Simulation summary

Compound & Symmetry & System & Theory & Result \\
\hline
Cr$_{4}$LuLa$_{3}$C$_{2}$Si$_{4}$ & Amm2 & - & PET-OMat-S (machine-learned potential) & arithmetic mean of the Voigt and Reuss shear moduli 56.95 GPa; Young's modulus E in the Hill approximation 138.2 GPa; maximum zone-centre phonon frequency ω$_{max}$ of the modelled cell 614.2 cm^-1; mixing energy relative to La$_{2}$Cr$_{2}$CSi$_{2}$ and Lu$_{2}$Cr$_{2}$CSi$_{2}$ in the I4/mmm structure 14.85 meV/atom; Hill-averaged Poisson ratio 0.213; longitudinal wave velocity of the polycrystalline aggregate 5.027 km/s \\
fluorite-type radium fluoride & - & (110) slab, 11.2 Å film & r²SCAN & EA 0.52 eV \\
NiCuIn4 & - & (101) film, about 7 Å thick ({111} on the underlying cubic axes), with Sn for the outermost In & HISS & computed energy band gap 0.00 eV \\
SnAg$_{3}$ & I4/mmm & Zn substitutional on Ag (Zn$_{\mathrm{Ag}}$) (site 1 of 2), 1 in 24 & HSE06 & average DOS within approximately ±0.4 eV of the Fermi level 0.256 states/eV per atom \\